Calculated properties

| crystal | case | functional | remark | transition level above valence band of amorphous Si3N4 (0/-1) [eV] |
|---|---|---|---|---|
| N dangling bond (back-bonded to two Si) near the SiO2/Si3N4 interface | z = 4.4 Å into amorphous Si3N4, with z = 0 at interface 1 | HISS | one site in one model; the same calculation in HSE06 missed its lab check | 1.84 |